According to DFT (PBEsol), an ordered alloy formed by replacing 1 out of every 8 Ga atoms with Zn in gallium arsenide (GaAs) in F-43m (cell formula Ga7ZnAs8, SG F-43m, charge 0, tensile axis [111], other σij = 0) (remark: not checked against measurements; earlier instabilities weren't tested) has an ideal tensile strength (first maximum of the true stress) of 13.1 GPa, a nominal tensile strain at the stress maximum of 17.5 % and a relative change in ideal tensile strength (ITS) compared with the undoped material of 2.0 %.